First-principles data

With DFT-HSE06, we obtain for ordered VReS0.5Te3.5 (space group No. 156) a DOS within ~0.4 eV of EF of 0.299 states/eV per atom, a spin polarization around the Fermi energy of 79.37 % and a maximum spin magnetic moment on a single atom of 1.662 Bohr magnetons.
Calculations on HgCuAgGeS4 (space group No. 40) with DFT-r2SCAN yield a DOS within ~0.4 eV of EF of 0.347 states/eV per atom.
With r2SCAN+D3(BJ), we obtain for TiSn2NbTe8 (space group P3m1) a DOS within ~0.4 eV of EF of 0.519 states/eV per atom, a Hill shear modulus of 15.05 GPa, a VRH-averaged elastic modulus E of 38.16 GPa, an elastic tensor component C11 of 74.69 GPa, an elastic tensor component C12 of 23.09 GPa and an elastic tensor component C13 of 14.29 GPa.
With DFT-r2SCAN, we obtain for InAu6Cr (space group No. 123) (ferromagnetic (001) planes stacked antiferromagnetically) a DOS within ~0.4 eV of EF of 0.335 states/eV per atom, a maximum spin magnetic moment on a single atom of 3.943 Bohr magnetons and an E − E(FM start) of -42.41 meV per Cr atom.
Calculations on AgLa4S7 (space group No. 12) (ε_biax = +2.4% in the (010) plane) with DFT-HSE06 (remark: doubtful: a missing or small moment may come from starting with too little spin, or none) yield a DOS within ~0.4 eV of EF of 0.037 states/eV per atom.
With DFT-r2SCAN, we obtain for Nb2W9 (space group No. 12) a DOS within ~0.4 eV of EF of 0.379 states/eV per atom.
With MS1, we obtain for MoTi3Si4C8 (space group No. 160) (at a pressure of 6 GPa) a DOS within ~0.4 eV of EF of 0.210 states/eV per atom.
Calculations on Mo4WC3 (space group No. 140) with DFT-r2SCAN yield a DOS within ~0.4 eV of EF of 0.530 states/eV per atom.
With DFT-HSE06, we obtain for Sc6Zn6SnSi2 (space group C2/m) a DOS within ~0.4 eV of EF of 0.512 states/eV per atom.
Calculations on In3Pd4Co (space group No. 10) ((001)-plane biaxial strain: +1.6%, cell clamped out of plane) with DFT-PBEsol yield a DOS within ~0.4 eV of EF of 0.648 states/eV per atom, a maximum spin magnetic moment on a single atom of 1.301 Bohr magnetons, a strain energy Es of 7.817 meV per atom and a half-trace of the in-plane stress tensor (compression negative) of 4.662 GPa.
Calculations on Mn6Te5S (space group R32) with PBEsol+SOC (remark: not the ground state) yield a DOS within ~0.4 eV of EF of 0.928 states/eV per atom, a maximum spin magnetic moment on a single atom of 3.382 Bohr magnetons and a maximum absolute site-resolved orbital moment m_orb of 0.037 Bohr magnetons.
Calculations on Sr4MgZn3Ge4 (space group C2/m) with DFT-PBEsol yield a DOS within ~0.4 eV of EF of 0.240 states/eV per atom, a Hill shear modulus of 35.54 GPa, a VRH-averaged elastic modulus E of 85.00 GPa, a maximum phonon frequency at Γ (simulation cell) of 312.9 cm-1, a total energy with respect to the Imm2-ordered phase of -0.364 meV per atom and a ν_VRH of 0.196.